Simulation summary

1. In3Pt2Ba2 (C2/m): r²SCAN main component V_zz of the EFG tensor at Pt 18.9 ×10²¹ V/m², asymmetry parameter of the electric field gradient at Pt 0.08